Computed values

alpha-Al2O3 (R-3c), Hg on Al's site, charge +1, spin 1, about C3 symmetry, nucleus: Al with 6 O at 1.83 to 2.03 Å, 2.82 Å from the atom with the most spin by HSE06 (remark: the isotropic part lacks core polarization) -> smallest-magnitude principal value of the ²⁷Al hyperfine tensor -5.10 MHz, principal ²⁷Al hyperfine coupling of second-largest magnitude -5.79 MHz, largest-magnitude principal component of A(²⁷Al) -5.79 MHz
hydroxylated monoclinic HfO2(-111) slab carrying 2.3 terminal OH groups, 2.3 bridging OH groups and 2.3 H2O molecules per square nanometer of surface, surface Hf atom (bonded to 7 O; 2.0 Å below the adsorbate-free surface's top heavy atom) beside intact adsorbed Hf(NEtMe)4, coverage 0.76 per nm² by r2SCAN ΔSCF on r2SCAN+rVV10 geometries (remark: its lab check passed, but had no case like this; its calibration, in a metal, may not carry over; at best metastable, as a reacted form is lower; a bond of the surface opens; less sure for a transition metal in a compound) -> Hf 4f7/2 binding energy (referenced to the vacuum level of the adsorbate-free surface, calibrated to one measured line) 21.08 eV
rutile SnO2, scandium incorporated on the tin sublattice (Sc_Sn), in its lowest form at each charge by HSEsol (remark: the supercell may bias an open shell's anisotropy; not checked against measurements) -> slope of the defect formation energy versus biaxial strain in the (001) plane (tensile positive) for charge state 0 -52 meV/%, slope of defect formation energy vs. axial tensile strain, uniaxial stress in the [100] direction, q = 0 -10 meV/%
hydroxyl-covered hexagonal La2O3(0001) bearing 10.0 OH groups per square nanometer, Mo atom (bonded to 6 F, and to O of the surface) of intact adsorbed MoF6, coverage 0.83 per nm² by r2SCAN+rVV10 (remark: one of several forms of this termination; the surface is metastable, as it has a lower form; a bond of the surface opens) -> shortest Mo–F bond length 1.88 Å, largest bonded Mo–F distance 2.06 Å, Mo–O bond length to the surface 1.76 Å, vertical offset Δz from the highest non-H atom of the pre-adsorption surface 1.3 Å